We ran ωB97X-D3(BJ) on the gas-phase ligand exchange RuH2Cl2 + SiH4 → RuH3Cl + SiH3Cl and found that its length of the first reactant's ruthenium–chlorine bond undergoing reaction is 2.19 angstrom, its first-reactant Mayer bond order for the Ru–Cl bond that undergoes reaction is 1.07, its atomic charge of Ru in the first reactant from Hirshfeld population analysis is 0.44 e, its r(Si-H) for the reacting bond of reactant 2 is 1.48 angstrom, its Mayer bond index for the Si-H bond that reacts in the second reactant is 0.96 and its Hirshfeld atomic charge q(Si) in the second reactant is 0.29 e.